Calculated properties

With r2SCAN, we obtain for Ca on Hf's site next to interstitial Cu in monoclinic HfO2 [P21/c] (charge +1) (remark: such values missed their lab check) an initial-state O 1s binding-energy shift from the perfect crystal (one atom 5.7 Å from the defect's centre) of 0.46 eV.

Calculations on Hf on Zr's site next to Nb on Zr's site in monoclinic ZrO2 [P21/c] (charge +1) with r2SCAN (remark: such values missed their lab check) yield an initial-state O 1s binding-energy shift from the perfect crystal (one atom 0.9 Å from the defect's centre) of 0.18 eV, an initial-state O 1s binding-energy shift from the perfect crystal (one atom 2.1 Å from the defect's centre) of 0.60 eV, an initial-state O 1s binding-energy shift from the perfect crystal (one atom 2.2 Å from the defect's centre) of 0.13 eV, an initial-state O 1s binding-energy shift from the perfect crystal (one atom 2.4 Å from the defect's centre) of 0.45 eV, an initial-state O 1s binding-energy shift from the perfect crystal (one atom 2.7 Å from the defect's centre) of 0.48 eV and an initial-state O 1s binding-energy shift from the perfect crystal (mean over 2 atoms 2.9 Å from the defect's centre, the lower in value of 2 sorts there) of 0.15 eV.

Calculations on a complex of an Al-on-Zr substitution and an Y-on-Hf substitution in HZO [Pc, monoclinic] (polar orthorhombic phase, Hf and Zr in alternate (001) planes, charge 0) with r2SCAN (remark: such values missed their lab check) yield an initial-state O 1s binding-energy shift from the perfect crystal (one atom 3.0 Å from the defect's centre) of -0.27 eV, an initial-state O 1s binding-energy shift from the perfect crystal (one atom 3.2 Å from the defect's centre, the lower in value of 2 sorts there) of -0.58 eV, an initial-state O 1s binding-energy shift from the perfect crystal (one atom 3.2 Å from the defect's centre, the higher in value of 2 sorts there) of -0.24 eV, an initial-state O 1s binding-energy shift from the perfect crystal (one atom 3.4 Å from the defect's centre) of 0.31 eV, an initial-state O 1s binding-energy shift from the perfect crystal (one atom 3.5 Å from the defect's centre) of -0.10 eV and an initial-state O 1s binding-energy shift from the perfect crystal (one atom 3.6 Å from the defect's centre) of -0.36 eV.

Calculations on a complex of an Al-on-Ge substitution and an Y-on-Ge substitution in alpha-quartz germania (charge 0) with r2SCAN (remark: such values missed their lab check) yield an initial-state O 1s binding-energy shift from the perfect crystal (one atom 0.9 Å from the defect's centre) of 1.70 eV, an initial-state O 1s binding-energy shift from the perfect crystal (one atom 1.2 Å from the defect's centre) of 1.15 eV, an initial-state O 1s binding-energy shift from the perfect crystal (one atom 2.2 Å from the defect's centre) of -1.48 eV, an initial-state Ge 2p binding-energy shift from the perfect crystal (one atom 2.7 Å from the defect's centre) of 0.38 eV, an initial-state O 1s binding-energy shift from the perfect crystal (one atom 2.8 Å from the defect's centre) of -1.47 eV and an initial-state O 1s binding-energy shift from the perfect crystal (one atom 3.0 Å from the defect's centre) of -0.17 eV.